Computed values

formula & space group & system & functional & remark & result & measured \\
\hline
B₂NP & I-42d & (110) in-plane biaxial strain of +0.5% & rVV10 & - & directional harmonic mean hole mass ⟨1/mh*⟩⁻¹ 0.879 mₑ & - \\
Na3As-type Na₃Sb & - & - & GGA-PBE & - & directional harmonic mean hole mass ⟨1/mh*⟩⁻¹ 0.192 mₑ & - \\
GaAlP2 & P-4m2 & +2% biaxial strain in the (001) plane & GGA-PBEsol & - & directional harmonic mean hole mass ⟨1/mh*⟩⁻¹ 0.294 mₑ; arithmetic mean of the Voigt and Reuss shear moduli 48.39 GPa; Young's modulus (Voigt–Reuss–Hill average) 120.6 GPa; elastic modulus C11 150.3 GPa; elastic modulus C12 30.35 GPa & - \\
rock-salt CsF & Fm-3m & -3% biaxial strain in the (001) plane & r²SCAN & - & directional harmonic mean hole mass ⟨1/mh*⟩⁻¹ 1.688 mₑ; mean biaxial stress (tension positive) -2.234 GPa & - \\
AlBPSb & P3m1 & under 6 GPa pressure & GGA-PBEsol & - & directional harmonic mean hole mass ⟨1/mh*⟩⁻¹ 0.297 mₑ & - \\
SiC & P3m1 & under 2.5 GPa pressure & GGA-PBEsol & - & directional harmonic mean hole mass ⟨1/mh*⟩⁻¹ 0.573 mₑ & SiC (phase not stated) at ambient pressure: hole mass = 1 m_e (mean value) \\
cubic InP & F-43m & uniaxial strain ε = +3% along [001] & GGA-PBEsol & - & directional harmonic mean hole mass ⟨1/mh*⟩⁻¹ 0.093 mₑ; arithmetic mean of the Voigt and Reuss shear moduli 32.03 GPa; Young's modulus (Voigt–Reuss–Hill average) 82.38 GPa; ΔE vs. the undeformed cell 4.056 meV atom⁻¹; σ_uniaxial (tensile > 0) 1.800 GPa & unstrained InP (F-43m): hole mass = 0.4 m_e (averaged), shear modulus = 33 GPa; unstrained InP (zincblende, F-43m): Young's modulus = 93.8 GPa (isotropic polycrystal average) \\
RhNaRb₂F₆ & Fm-3m & cell parameters taken from K₂NaRhF₆ & LDA (VWN) & - & directional harmonic mean hole mass ⟨1/mh*⟩⁻¹ 6.185 mₑ & - \\
GeSiC2 & P-4m2 & +1% uniaxial strain along [001] & GGA-PBEsol & - & directional harmonic mean hole mass ⟨1/mh*⟩⁻¹ 0.407 mₑ; arithmetic mean of the Voigt and Reuss shear moduli 166.5 GPa; Young's modulus (Voigt–Reuss–Hill average) 390.9 GPa; elastic modulus C11 459.6 GPa; elastic modulus C12 23.02 GPa & - \\
zinc-blende CdS & - & - & GGA-PBEsol & - & directional harmonic mean hole mass ⟨1/mh*⟩⁻¹ 0.264 mₑ; arithmetic mean of the Voigt and Reuss shear moduli 17.50 GPa; Young's modulus (Voigt–Reuss–Hill average) 47.95 GPa; elastic modulus C11 74.33 GPa; elastic modulus C12 55.07 GPa & CdS (P63mc): Young's modulus = 42 GPa; CdS (hexagonal, P63mc): shear modulus = 15 GPa (293 K, polycrystal average from single-crystal data); CdS (wurtzite, zincblende): hole mass = 0.8 m_e (300 K) \\
Al₂ScN₃ & P3m1 & uniaxial strain ε = +3% along [0001] & GGA-PBE & doubtful & directional harmonic mean hole mass ⟨1/mh*⟩⁻¹ 1.012 mₑ & - \\
CdCN₂ & R-3m & - & BLYP & doubtful & directional harmonic mean hole mass ⟨1/mh*⟩⁻¹ 0.775 mₑ & - \\